PbSi7 (space group Cm) | PBEsol | average of the 4 shortest interatomic distances from the Pb site 2.574 Å
Pb5Ge3O8 (space group Cm) | rev-vdW-DF2 | average of the 4 shortest interatomic distances from the Pb site 2.422 Å
ZnCdPb4O6 (space group Cm) | PBE | average of the 4 shortest interatomic distances from the Pb site 2.363 Å
PbSi2N4 (space group Cc) | PBEsol | average of the 4 shortest interatomic distances from the Pb site 2.077 Å
SnGe7Pb4 (space group Cm) | PBEsol | average of the 4 shortest interatomic distances from the Pb site 2.782 Å
PbSiO4 (space group P21) | PBE | average of the 4 shortest interatomic distances from the Pb site 2.148 Å